Calculated properties

The neutral Ga vacancy in tetragonal Zn3GaO4 (I-42m, No. 121) (32-atom cell) was studied in r²SCAN+D4, where its DOS near E_F (about ±0.4 eV) equals 0.047 states/eV per atom.